Computed values

chalcopyrite CdGeP2 was studied in r2SCAN+rVV10, where its magnetization M equals 0.00 μ_B/atom. The (01-12) facet of Mg2RhCu3 (space group R-3m, #166) was studied in DFT-r2SCAN, where its electron work function equals 4.06 eV.